Within PBEsol, MgZn2Te3 (magnesium zinc telluride) in Imm2 is found to have a calculated minimum direct band gap of 1.516 eV.